Compound  Space group  System  Theory  Remark  Result
monoclinic ZrO2  P21/c  F on O's site next to Nb on Zr's site, in its lowest form at each charge  r²SCAN  the supercell may bias an open shell's anisotropy; not checked against measurements  biaxial strain coefficient of the formation energy, (001) plane, tensile strain positive, charge state q = 0 10 meV/%; formation energy change per unit tensile strain under [100] uniaxial stress, defect charge 0 -22 meV/%
reaction MoH2(cyclo[C(CH2CH2)CHCHCHCH])(EtCp)* → MoH2(EtCp)* + cyclo[C(CH2CH2)CHCHCHCH]* on Mo(110)  -  -  harmonic transition-state theory on rev-vdW-DF2  this method missed its lab check on barriers; an adsorbate's ring lies on the surface, and has nearly left its metal  log10(k1/s⁻¹), forward step, T = 200 °C 10.3; log10(k1/s⁻¹), forward step, T = 300 °C 10.8; log10(k1/s⁻¹), forward step, T = 400 °C 11.2
reaction Rh(cod)(Cp)* → Rh(Cp)* + cod* on Rh(111) precovered with 10.2 H per nm²  -  1.57 nm² cell, cod: 1,5-cyclooctadiene  harmonic transition-state theory on rev-vdW-DF2  this method missed its lab check on clean surfaces' barriers; any barrier to entering the layer is left out; DFT didn't follow the whole path; may be too fast, as any rise to the separated fragments isn't counted  log10 of the reactive uptake coefficient at 300 °C, excluding site blocking by the layer -5.9
wurtzite gallium nitride  -  nearest-neighbor Zn_{Ga}–Mn_{Ga} pair, charge -1, spin 2, about Cs symmetry, nucleus: Ga with 4 N at 1.91 to 1.96 Å, 3.17 Å from the atom with the most spin, mean of 2 alike  PBEsol on HSE06 geometries  the isotropic part lacks core polarization  Fermi contact term for ⁶⁹Ga 31.9 MHz; b(⁶⁹Ga) (axial hf term, A∥ = a + 2b) 1.87 MHz